Computed values

Fe [Fm-3m], spins up-up-down-down
functional: MS-B86bl
remark: doubtful
energy referenced to the calculation started from parallel spins: -73.34 meV per Fe atom

FeIr2 [P-3m1, no. 164], spins up-up-down
functional: PBEsol+SOC
remark: doubtful
energy referenced to the calculation started from parallel spins: -12.52 meV per Fe atom

BaSrFe2O6 [P4/mmm, no. 123], spins up-up-down
functional: PBEsol
remark: doubtful
energy referenced to the calculation started from parallel spins: 33.42 meV per Fe atom

Zr2FeIr [P4/mmm, no. 123], spins up-up-down
functional: SCAN+rVV10
remark: doubtful
energy referenced to the calculation started from parallel spins: 25.25 meV per Fe atom